Computed values

intermetallic ZrCo4Au [F-43m] | r²SCAN | largest atomic magnetic moment 1.83 Bohr magnetons | magnetization 0.89 T | abs(P(E_F)) 47 % | energy gain of the FM state over the most stable alternative spin configuration 58 meV per magnetic atom
scandium nickel silicide Sc2NiSi [P21/m] | PBE | total magnetic moment per atom 0.00 μB/atom